Calculated properties

| compound | symmetry | system | method | remark | result |
|---|---|---|---|---|---|
| AlPtLaSi2 | I4mm | - | DFT (r2SCAN) | - | ΔE_f -0.88 eV/atom |
| MoTaSe4 | Pm | - | HSE06+D3(BJ) | - | D(E) averaged from about 0.2 eV below to about 0.2 eV above E_F 0.358 states/eV per atom |
| Sr2CaNbO6 | P21/c | - | HISS | - | D(E) averaged from about 0.4 eV below to about 0.4 eV above E_F 0.507 states/eV per atom |
| (010) AlInSr3Si2 surface | Imm2 | 7.2 Å thick | DFT (PBEsol) | doubtful | D(E) averaged from about 0.2 eV below to about 0.2 eV above E_F 0.593 states/eV per atom |
| Al3PdTa2 | P6_3/mmc | - | EAM (force field) | doubtful: it relaxed to a cell whose proportions differ from the given one's by over 8% | atomic volume 16.9 Å^3/atom |
| (10-10) Co2Rh7 surface | P-31m | 7.9 Å thick | DFT (PBEsol) | not the ground state | surface formation energy 2.70 J/m² |
| GaZnPdIr2FeTi2 | I2_12_12_1 | - | v2-sregTM | - | D(E) averaged from about 0.4 eV below to about 0.4 eV above E_F 0.341 states/eV per atom; spin polarisation of the electronic states near the Fermi level 13.86 %; highest spin moment of any atom 0.702 μB |
| (101) BiSc2O2 surface | I4/mmm | 7.0 Å thick | WC | - | surface formation energy 1.07 J/m² |
| In5Se | Cm | (010) surface, 5.8 Å film | DFT (PBEsol) | doubtful | D(E) averaged from about 0.2 eV below to about 0.2 eV above E_F 0.361 states/eV per atom |
| Cu2ZnSnSe4 | I-42m | Cr substituting for Cu, 1 in 8 | PET-OMat-S+D3(BJ) (machine-learned potential) | - | energy of substitution 0.56 eV |
| HfSSe | P-1 | point defect P_{S}, substitution level 1/12 | r²SCAN+D3(BJ) | - | energy of substitution 2.85 eV |
| Ti3Nb2C5 | C2/m | point defect H_{i}^{×}, pure-element reservoirs, 30-atom supercell | DFT (PBEsol) | - | formation energy E_f 1.06 eV |